{"formula": "reaction CH2C(C)CH2* + O* → CH2C(C)CH* + OH* on the Mo(111) surface", "xc": "rev-vdW-DF2", "remark": "this method missed its lab check", "activation energy Ea (reference: reactants adsorbed separately) [eV]": 0.92}
{"formula": "reaction Ru(chd)* + O* → Ru(cyclo[CH2CHCHCHCHCH])* + OH* on Ru(10-11)", "case": "chd: 1,3-cyclohexadiene", "xc": "optB88-vdW//rev-vdW-DF2", "remark": "the same calculation in rev-vdW-DF2 missed its lab check", "activation energy Ea (reference: reactants adsorbed separately) [eV]": 1.25}
{"formula": "surface step NbBr* + H* → Nb* + HBr* over Si-terminated NbSi2(10-12)", "xc": "optB88-vdW//rev-vdW-DF2", "remark": "the same calculation in rev-vdW-DF2 missed its lab check; only an estimate, as no saddle converged", "activation energy Ea (reference: reactants adsorbed separately) [eV]": 2.50}
{"formula": "elementary step TiBr4* + AlCl3* → AlBrCl3* + TiBr3* on the Al-terminated (110) surface of γ-TiAl", "xc": "RPBE//rev-vdW-DF2", "remark": "close to its periodic image, so may depend on the cell's size; further bonds break past the saddle", "activation energy Ea (reference: reactants adsorbed separately) [eV]": 1.11}
{"formula": "reaction Ir(CH2CHCHCH2)(Cp)* + O* → Ir(Cp)* + CH2CHCHCH2O* on Ir(211)", "xc": "RPBE//rev-vdW-DF2", "remark": "the barrier may be far too high, as the path may not begin at the reactant's lowest pose; only an estimate, as no saddle converged", "activation energy Ea (reference: reactants adsorbed separately) [eV]": 1.86}
{"formula": "reaction CH3C(O)NCH* + O* → CH3C(O)NC* + OH* on the Cu(111) surface", "xc": "r²SCAN+rVV10//rev-vdW-DF2", "remark": "the same calculation in rev-vdW-DF2 missed its lab check", "activation energy Ea (reference: reactants adsorbed separately) [eV]": 0.99}
{"formula": "reaction CH3C(O)CHC(CH2)O* + O* → CH2C(O)CHC(CH2)O* + OH* on the Co(0001) surface", "xc": "optB88-vdW//rev-vdW-DF2", "remark": "the same calculation in rev-vdW-DF2 missed its lab check; the barrier may be too low, as DFT didn't follow the whole path", "activation energy Ea (reference: reactants adsorbed separately) [eV]": 0.99}
{"formula": "reaction Al(CH3)2* + TaBr5* → Al(CH3)2Br* + TaBr4* on the Al-terminated Al3Ta(110) surface", "xc": "RPBE//rev-vdW-DF2", "remark": "a lower minimum lies just before the saddle", "activation energy Ea (reference: reactants adsorbed separately) [eV]": 0.17}
{"formula": "reaction Rh(cod)(Cp)* + O* → Rh(cyclo[CCHCHCHCH])(cod)* + OH* on Rh(111) precovered with 5.1 O per nm²", "case": "1.57 nm² cell, cod: 1,5-cyclooctadiene", "xc": "optB88-vdW//rev-vdW-DF2", "remark": "the same calculation in rev-vdW-DF2 missed its lab check on clean surfaces' barriers; the barrier may be too high, as the path starts above the reactants' lowest state; a lower path, on which other bonds change too, may exist", "activation energy Ea (reference: reactants adsorbed separately) [eV]": 1.17}
{"formula": "Ru(C2H5)Cl3* + H* → RuCl3* + C2H6* on Al-terminated RuAl(100)", "xc": "rev-vdW-DF2", "remark": "this method missed its lab check; a lower minimum lies just before the saddle", "activation energy Ea (reference: reactants adsorbed separately) [eV]": 0.58}
{"formula": "the reaction Ta(NH2)Br3* + H* → Ta(NH2)Br2* + HBr* on N-terminated ε-TaN(10-11)", "xc": "RPBE//rev-vdW-DF2", "remark": "the surface itself rearranges; only an estimate, as no saddle converged", "activation energy Ea (reference: reactants adsorbed separately) [eV]": 5.26}
{"formula": "reaction NiH(tmeda)Cl* + H* → Ni(tmeda)Cl* + H2* on Al/Ni-terminated NiAl(110)", "case": "tmeda: tetramethylethylenediamine", "xc": "rev-vdW-DF2", "remark": "this method missed its lab check; only an estimate, as no saddle converged; further bonds break past the saddle", "activation energy Ea (reference: reactants adsorbed separately) [eV]": 1.09}
{"formula": "the reaction TiCl4* + Si* → TiCl3* + SiCl* on Si-terminated C54-TiSi2(111)", "xc": "r²SCAN+rVV10//rev-vdW-DF2", "remark": "the same calculation in rev-vdW-DF2 missed its lab check; the surface itself rearranges", "activation energy Ea (reference: reactants adsorbed separately) [eV]": 0.55}